DFT (PBE) gives Al2PSb (space group P-4m2) a theoretical electronic band gap of 0.6 eV.
r2SCAN meta-GGA predicts that VTiNbO6 (space group Cm) (remark: doubtful) has a hole eff. mass (directional harmonic avg.) of 3.103 m₀.